DFT results

At the SevenNet-0 (machine-learned potential) level, TiZrMn2O6 (#146) shows a volume of 12.0 Å3/atom.

At the PET-OMat-S (machine-learned potential) level, Cd5Al3 (Amm2) (remark: without LO-TO splitting) shows a top zone-centre optical mode of 273 cm-1.

At the PBE level, Co3PdGeSi3 (#6) shows a volume of 12.9 Å3/atom.

At the LDA level, MoWS3Se (#156) (under 1 GPa pressure) shows a volume of 17.3 Å3/atom.

At the PBEsol level, tetragonal barium titanium oxide (under 7.5 GPa pressure) (remark: doubtful) shows a harmonic average of the effective mass of holes over crystal directions of 1.115 m₀.

According to PBE+U, wolframite-type ReMnO4 has a maximum site-projected spin moment of 4.560 μ_B.

According to MACE-MPA-0 (machine-learned potential), Sb2V2P3Cl3 (Pmm2) (at 2 GPa) has a volume of 21.7 Å3/atom.

At the LDA level, a sheet of TiSSe shows a density of states within about 0.2 eV of the Fermi energy of 0.246 states/eV per atom.

At the rev-vdW-DF2 level, Pb2BiTaO6 (Pmm2) shows a unit-cell parameter a of 3.942 Å, a unit-cell edge length b of 7.974 Å, a cell length c of 5.395 Å, a ρ_calc of 8.815 g/cm3, a mean distance to the closest neighbouring atom of 2.095 Å and a shortest bond length from Bi to its first coordination sphere of 2.235 Å.

At the HSE06@PBE level, InAlN2 (#51) shows a computed band-gap energy of 1.66 eV. Experiment gives Al0.5In0.5N (alloy, wurtzite, P63mc) an optical gap of 2.56 eV (film, sputtered on sapphire, degenerate n-type 10^20-10^21 cm-3, Burstein-Moss shifted).

According to PBE, a sheet of Zr3VS8 has a density of states within about 0.2 eV of the Fermi energy of 0.362 states/eV per atom, a spin polarization near E_F of 97.74 % and a maximum site-projected spin moment of 0.946 μ_B.

At the PBEsol level, Al6Cu2Ru (#65) shows a ρ_calc of 4.472 g/cm3, a mean distance to the closest neighbouring atom of 2.496 Å, a unit-cell parameter a of 5.744 Å, a unit-cell edge length b of 17.43 Å and a cell length c of 5.787 Å.

According to PBEsol, PtGeSeTe (#123) has a C13 of 27.46 GPa, a C33 of 210.4 GPa, a C44 of 23.19 GPa, a Poisson's ratio (Hill) of 0.303, a longitudinal sound speed in the polycrystalline material of 4.093 km/s and a transverse wave speed c_T in a polycrystalline solid of 2.174 km/s.

At the r2SCAN+rVV10 level, ScSbSeTe2 (#160) ((0001) in-plane biaxial strain of -3%) (remark: doubtful) shows a density of states within about 0.2 eV of the Fermi energy of 0.020 states/eV per atom.

At the PET-OMAD-S (machine-learned potential) level, TaNbC2 (#166) shows an E_f of -0.66 eV per atom.

At the SevenNet-0 (machine-learned potential) level, ZrPbSr2O6 (#225) (under 2.5 GPa pressure) shows a volume of 15.0 Å3/atom.